{"compound": "L12 TiAl3", "space_group": "Pm-3m", "system": "dilute Mg solute", "method": "r²SCAN", "remark": "it replaces Ti; with a chemical potential of -1.63 eV for the replaced atom", "ΔH_sol (elemental solute reference) [eV]": 0.13}
{"compound": "Mn", "space_group": "I-43m", "system": "dilute Sb solute", "method": "r²SCAN", "remark": "it replaces Mn", "ΔH_sol (elemental solute reference) [eV]": -0.15, "solute-induced volume change [Å³ per solute atom]": 3.6}
{"compound": "aluminum diboride", "space_group": "No. 191", "system": "dilute Ba substituting for Al", "method": "r²SCAN", "remark": "with a chemical potential of 0.0 eV for the replaced atom", "ΔH_sol (elemental solute reference) [eV]": 6.22}
{"compound": "oP10-chromium tetraboride", "system": "dilute Si impurity", "method": "r²SCAN", "remark": "it replaces B; with a chemical potential of -0.15 eV for the replaced atom", "ΔH_sol (elemental solute reference) [eV]": 1.59}